According to rev-vdW-DF2, HCl* on Al/Rh-terminated RhAl(110) precovered with 8.9 O*/nm² (slab area 1.01 × 10⁻¹⁴ cm² per cell) (remark: this method missed its lab check on clean surfaces; the surface itself rearranges; an adsorbed state may be short-lived; only a state on top of the layer, and a chemisorbed one may have been missed; may include a further rebuilding of the surface) has an adsorption energy (negative if bound) of -0.38 eV. According to PBEsol on HSE06 geometries, a Ta-on-Hf substitution neighboring a N interstitial in monoclinic HfO2 (P2_1/c) (charge +1, spin 1/2, about C1 symmetry, nucleus: Ta with 7 O at 2.00 to 2.27 Å and 1 N at 2.10 Å, part of the defect, 2.1 Å from the atom with the most spin) (remark: transition-metal guests' couplings missed their lab check; this charge is never the stable one; the isotropic part lacks core polarization) has an axial ¹⁸¹Ta hyperfine coupling b (A∥ = a + 2b) of 1.56 MHz. According to r2SCAN, an O atom (bonded to 2 In and 2 Ga; 3.04 Å from the defect) at an O vacancy (charge 0; the missing O was bonded to 1 In and 2 Ga; nearest metals Ga at 1.5 Å, In at 1.5 Å, Ga at 2.5 Å, Ga at 3.3 Å and In at 3.4 Å) in amorphous indium-gallium oxide (1:2 In:Ga) (remark: such values missed their lab check; a learned potential made the glass) has a quadrupole coupling C_Q of ¹⁷O of -1.43 MHz and a field-gradient asymmetry η of 0.25. According to r²SCAN+rVV10, one He atom in a-SiOₓ (x = 1.5, Si44O66 model) (lowest-energy site in one cell, centered 3.01 Å from the nearest atom of the pristine glass, shortest contact He–O 3.02 Å) (remark: not checked against measurements; the glass is a bond-switching model) has a solution energy (from the free gas, negative if bound) of -0.05 eV and a zero-point correction to the solution energy of 0.01 eV. At the PBE0-D3(BJ)//ωB97X-D3(BJ) level, an intermediate of the gas-phase abstraction WO2Cl2 + GeH3 → WO2Cl + GeH3Cl (doublet, with both the old and the new bonds, off the path) (remark: not checked against measurements; strong spin-orbit coupling is left out) shows an enthalpy at 298 K relative to the separated reactants of -18.7 kJ/mol. According to PBEsol ΔSCF on r²SCAN+rVV10 geometries, a Si atom (in a molecule with no bond to the surface; bonded to 3 O and C) of intact adsorbed SiPh(OMe)3 on α-cristobalite SiO2(101) surface with 2.4 OSi(CH3)3 and 2.4 OH groups per nm² (at a coverage of 0.61/nm²) (remark: its lab check passed, but had no case like this; one of several forms of this termination) has a core-level Si 2p3/2 binding energy (from the vacuum level of the adsorbate-free surface, calibrated to one measured line) of 106.83 eV and a core-level Si 2p3/2 binding-energy shift (relative to the substrate's own line) of -0.75 eV. At the PBEsol level, the solute element Fe at the (111)-oriented free surface of cubic Pt (Fm-3m) (Fe substituting for a surface-layer Pt atom at the foot of the close-packed B-type step (triangular microfacet) on unreconstructed vicinal (332), terrace width 12.8 Å, one Fe per 8.3 Å of step) (remark: converged only to about 0.04 eV) shows a change in the work function from the clean surface's of -0.03 eV. At the PBE0-D3(BJ)/SMD//B3LYP-D4 with 12 explicit outer waters level, the aqueous equilibrium [Pt(OH)4(H2O)2] + CH3N5 ⇌ [Pt(CH3N5)(OH)4(H2O)] + H2O (ligand, in any protonation state: 5-aminotetrazolate) (remark: not checked against measurements, and ωB97M-V/SMD's mean absolute error on binding constants is 2.5 log units) shows a log10 of the equilibrium constant at 25 °C of 6.9. At the HSE06 level, a Li-on-Al substitution neighboring a Sc-on-Al substitution in wurtzite AlN (P6_3mc) (charge 0, spin 1, about Cs symmetry, nucleus: Al with 4 N at 1.87 to 1.91 Å, 1.91 Å from the atom with the most spin, mean of 2 alike) (remark: the isotropic part lacks core polarization) shows an isotropic ²⁷Al hyperfine coupling a of -11.4 MHz and an axial ²⁷Al hyperfine coupling b (A∥ = a + 2b) of 0.89 MHz. At the DD-PBE0 on HSE06 geometries level, Co on a lattice site in cubic C (Fd-3m) (charge -2, spin 3/2, about Td symmetry, nucleus: C with 4 C at 1.54 Å, 4.62 Å from the atom with the most spin, mean of 4 alike) shows an isotropic ¹³C hyperfine coupling a of 1.45 MHz, an axial ¹³C hyperfine coupling b (A∥ = a + 2b) of 0.15 MHz and a net spin on the atom (in its Voronoi cell) of 0.001 electrons. At the LDA level, o-ZrO2 (Pca2₁, polar) (film orientation (011), biaxial strain 0%, switching mode uniform, path with polar and spacer layers exchanged) (remark: not checked against measurements) shows a switching barrier of 41.8 meV per formula unit and a spontaneous polarization (half the charge switched along c) of 56.4 μC/cm². At the LDA on r²SCAN+rVV10 geometries level, an unsupported 6-cation-layer slab model of the rutile (P42/mnm) TiO2 (110) surface ((2×1) surface supercell, unpassivated, 1 La_Ti + 1 F_O per 38 Å², dopants in the central layers) (remark: not checked against measurements) shows a solution energy (taking up hexagonal La2O3 and HF and giving off rutile TiO2 and H2O) of 1.156 eV per La and a magnitude of the change on doping in the vacuum-level step of 1.50 eV. At the r²SCAN+rVV10//rev-vdW-DF2 level, the reaction TaCp(NH)(CO)2* → TaCp(CO)2* + NH* on N-terminated ε-TaN(10-11) (remark: this method puts whole depositions too far uphill; a pose with a barely broken bond is lower) shows a reaction energy (each species adsorbed separately) of -0.15 eV. At the LC-ωPBE-D3(BJ)/SMD//B3LYP-D4 level, the aqueous cleavage of the Si-N bond of SiF3-N(SiH3)2 (a cluster model of silicon nitride) by acid hydrolysis with H3O⁺ (1 further explicit water, etchant at 1 mol/L, an alternative to the lowest path found, associative path) (remark: this method missed its lab check; with so few waters the barrier may be far off; ωB97M-V's Si-N barriers are far below those from measured etch rates) shows a Gibbs energy barrier at 25 °C (largest rise from the reactants or any minimum reached first) of 92.6 kJ/mol. At the r²SCAN+rVV10//rev-vdW-DF2 level, (CH3)3CNH2 adsorbed on Ru(0001) precovered with 2.9 CH2CHCH2 per nm² (1.02 nm² cell) (remark: the same calculation in rev-vdW-DF2 missed its lab check on clean surfaces) shows an adsorption energy (negative if bound) of -1.21 eV and a change in adsorption energy from the clean surface (positive if weaker) of 0.44 eV. At the r2SCAN level, an Ag-on-In substitution in zinc-blende InP (lowest-energy configuration for each charge state) shows a relaxation volume (charge -2, Fermi level at the valence band top) of -4.5 Å³, a relaxation volume (charge -2, Fermi level at the conduction band bottom) of -31.9 Å³, a slope of the formation energy with tensile biaxial strain in the (001) plane (charge -2, Fermi level at the valence band top) of 17 meV/% and a slope of the formation energy with tensile strain under uniaxial stress along [110] (charge -2, Fermi level at the valence band top) of 9 meV/%. According to r2SCAN, an unsupported 1.13-nm-thick nanosheet with (110) faces, made of cubic CoSi2 (Fm-3m) (6 atomic planes, ordered array of 5 N adatoms per nm² on the upper surface, at 300 K, current flow in the [1-10] direction, resolved by projecting onto atom-centered spheres) (remark: the adsorbed layer is unstable against desorbing as molecules) has a share of the ballistic conductance (on the adsorbed N) of 3.4 %, a share of the ballistic conductance (layer 1 from the top, Co/Si) of 18.7 %, a share of the ballistic conductance (layer 2 from the top, Co/Si) of 17.7 %, a share of the ballistic conductance (layer 3 from the top, Co/Si) of 12.2 %, a share of the ballistic conductance (layer 4 from the top, Co/Si) of 12.6 % and a share of the ballistic conductance (layer 5 from the top, Co/Si) of 13.7 %. According to HSE06 ΔSCF on r²SCAN+rVV10 geometries, a Cl atom (in Cl2HSi; bonded to Si) of reacted SiHCl3 (split into Cl2HSi (on Cu and O) and Cl (on Cu)) on clean Cu2O(111) (at a coverage of 0.81/nm²) (remark: its lab check passed, but had no case like this; another termination may be more stable; the surface is metastable, as it has a lower form; includes a rearrangement of the slab; other products may be lower; less sure, as electrons probably drifted into a level that the hole pulls down) has a core-level Cl 2p3/2 binding energy (from the vacuum level of the adsorbate-free surface, calibrated to one measured line) of 205.68 eV. According to r2SCAN, V_O–N complex near the a-HfO2/a-InGa3Zn2O8 interface (z = 2.0 Å into amorphous HfO2, with z = 0 at interface 1) (remark: one site in one model; shallow levels aren't counted; the defect moves or rebonds away from this site; includes a wider rearrangement of the stack; a more oxidized form may be more stable) has a stable charge with the Fermi level at the VBM of amorphous InGa3Zn2O8 of 5 e and a stable charge with the Fermi level at the CBM of amorphous InGa3Zn2O8 of 4 e. According to harmonic transition-state theory on RPBE//rev-vdW-DF2, the reaction Si3H8* → SiH3SiH2* + SiH3* on Ru/Si-terminated CsCl-type RuSi(110) precovered with 14.4 Si per nm² (0.97 nm² cell) (remark: the surface itself rearranges) has a log10 of the backward rate constant in s⁻¹ (300 °C, per site at unit coverages) of -5.3. At the HSE06 on r²SCAN geometries level, an O atom (bonded to 1 In and 2 Ga; 3.92 Å from the defect) at an O vacancy holding two H (charge +2; as one H on metal and a hydroxyl; the missing O was bonded to 1 In, 1 Ga and 1 Zn; nearest metals Zn at 1.9 Å, Ga at 1.9 Å, In at 2.3 Å, Ga at 3.3 Å and In at 3.7 Å) in amorphous In-Ga-Zn oxide (In:Ga:Zn = 3:2:1) (remark: such values missed their lab check; a learned potential made the glass) shows a quadrupole coupling C_Q of ¹⁷O of 5.16 MHz. According to rev-vdW-DF2, CF2O* on Rh(100) (remark: some starts fell apart, so it may be short-lived) has a zero-point energy change on adsorption of -0.02 eV, a net Bader charge on the adsorbate of -0.73 e, a work function change on adsorption (one adsorbate per 1.16 nm²) of 0.34 eV and a highest harmonic wavenumber of the adsorbate of 1010 cm-1. At the rev-vdW-DF2 level, the reaction 1/3 [CuI]3(g) + 1/2 H2(g) → Cu(s) + HI(g) (remark: this method missed its lab check, putting depositions too far uphill) shows an electronic reaction energy of 0.10 eV, a reaction free energy with each gas at 1 bar (200 °C) of 0.02 eV, a reaction free energy with each gas at 1 bar (300 °C) of 0.01 eV and a reaction free energy with each gas at 1 bar (400 °C) of 0.00 eV. According to RPBE, cubic CdSe (F-43m) (stretched along [111], otherwise unconstrained) (remark: not checked against measurements) has an engineering tensile strain at the peak stress of 12.5 %. At the harmonic transition-state theory on RPBE//rev-vdW-DF2 level, the reaction Ru(CH3C(O)CHC(CH2)O)(acac)* → Ru(acac)* + CH3C(O)CHC(CH2)O* on Al/Ru-terminated RuAl(110) (acac: acetylacetonate) (remark: DFT didn't follow the whole path) shows a log10 of the forward rate constant in s⁻¹ (200 °C) of 2.7, a log10 of the forward rate constant in s⁻¹ (300 °C) of 4.7, a log10 of the forward rate constant in s⁻¹ (400 °C) of 6.2 and a log10 of the backward rate constant in s⁻¹ (300 °C, per site at unit coverages) of 0.2. According to r2SCAN, cleavage on the (10-10) plane of Ti2AlN (P63/mmc) (MAX-phase structure, a corrugated cut whose sides interlock by 0.86 Å, with Al outermost on both sides) (remark: not checked against measurements) has a relaxed work of separation (both faces together, in the 1×1 cell) of 3.74 J/m². According to RPBE on r²SCAN+rVV10 geometries, the Al(001)/PbTiO3(001)/SrRuO3(001) capacitor, listed top to bottom, with SrO-ended SrRuO3 and tetragonal P4mm PbTiO3, in short circuit (film 17 cation planes thick, TiO2-terminated, cubic perovskite SrRuO3 and fcc Al both strained to fit the film, abrupt interfaces and a single domain, polarized downward, reached by spontaneous polarization reversal from up) (remark: the same calculation in HSE06 missed its lab check; an electrode reconstructed; carriers spilled into the film in r2SCAN+rVV10, so barriers and fields reflect a pinned band edge, not the interface) has an electron barrier (interface that the polarization points away from) of -0.15 eV, an electron barrier (interface that the polarization points toward) of -0.15 eV, a hole barrier (interface that the polarization points away from) of 1.88 eV and a hole barrier (interface that the polarization points toward) of 1.88 eV. According to B3LYP-D4/C-PCM, the second transition state of the Si-N bond-breaking wet-etch reaction of SiF3-N(SiH3)2 (SiN_x cluster model) with aqueous OH⁻ (4 further explicit waters, etchant at 1 mol/L, associative path; at this point: 2 H transfers) has a Si-N distance (bond to the leaving group) of 1.730 Å and a magnitude of the imaginary frequency of 441 cm-1. According to r²SCAN+rVV10, an ordinary bond between two Ge atoms close to where nitrided GeO2 meets the (001) face of germanium (1.1 Å into the Ge from interface 2, total charge 0, reaction: among the atoms of Ge-Ge + NH3, a step that breaks Ge-N, Ge-Ge and N-H and forms Ge-H, Ge-H, Ge-O and Ge-N) (remark: one path at one site in one model; a more direct path may be much lower; an end point may not be fully relaxed; more than one step, with one saddle converged; not checked against measurements) has a reverse barrier of 0.92 eV. According to HISS, interstitial carbon near the interface between amorphous Al2O3 and the underlying amorphous InGaZn4O7 (5.5 Å into the amorphous Al2O3 from interface 2, bonded to 1 Al + 2 O at charge +2) (remark: one site in one model; shallow levels aren't counted) has a stable charge across the gap of amorphous InGaZn4O7 of 2 e. According to HSE06 ΔSCF, an O atom (bonded to 2 In at 2.11 to 2.16 Å and 2 Hf at 2.20 to 2.25 Å; 2.4 Å from the defect's centre; 0.2 Å into the amorphous In2O3 from the interface) at an O vacancy (charge 0; 1.3 Å into the amorphous In2O3 from the interface) in a stack of all-amorphous HfO2-on-In2O3 stack (remark: atoms' shifts narrowly missed their lab check; one small model of the interface) has a core-level O 1s binding-energy shift (relative to the same atom without the defect) of 0.19 eV. According to HSE06, an O-on-N substitution neighboring a N monovacancy in wurtzite GaN (total magnetic moment 0 μB for q = +2 and 1 μB for q = +1, metastable configuration at q = +2) (remark: the pair isn't bound at some charges; such values missed their lab check) has a relaxation energy (charge +2, from the geometry of charge +1) of 0.78 eV, a Huang Rhys factor (charge +2, from the geometry of charge +1) of 26, an effective phonon energy (charge +2, along the +2/+1 configuration coordinate) of 26 meV, a relaxation energy (charge +1, from the geometry of charge +2) of 0.70 eV, a Huang Rhys factor (charge +1, from the geometry of charge +2) of 23 and an effective phonon energy (charge +1, along the +2/+1 configuration coordinate) of 26 meV.